Calculated properties

Compound & Space group & Method & Result \\
\hline
ordered SiSe$_{1.5}$S$_{0.5}$ & Cm, #8 & r2SCAN+rVV10 & effective hole mass parallel to b 1.2 mₑ; hole band mass in a direction inclined at 2° to [001] 1.3 mₑ; hole effective mass at 2° from the normal to the bc plane 4.9 mₑ \\
rhombohedral potassium iodate & R3m, #160 & r2SCAN & incompressibility 26 GPa \\
zinc diselenite (ZnSe$_{2}$O$_{5}$) & C2/c, #15 & r2SCAN & incompressibility 52 GPa \\
Ca2FeZnN & P4/mmm & r2SCAN & iron 3d occupation number per atom 6.6; centre of gravity of the occupied Fe 3d states with respect to the Fermi energy -2.68 eV; zinc 3d occupation number per atom 10; centre of gravity of the occupied Zn 3d states with respect to the Fermi energy -7.32 eV; nitrogen 2p occupation number per atom 4.6; centre of gravity of the occupied N 2p states with respect to the Fermi energy -3.92 eV \\